With r²SCAN+rVV10, we obtain for the band of the bend of OH bonded to Si (mixed with the Si-O stretch of OH bonded to Si; motion of the slab's own bonds; 3 modes per cell) at the reacting site before the step O-H* + Hf(OiPr)4 → O-Hf(OiPr)3* + iPrOH on α-cristobalite SiO2(101) with 4.9 single silanols per nm² (1.6 nm² cell) (remark: not checked against measurements) an infrared intensity (per cell, field normal to the surface) of 6.5 km/mol.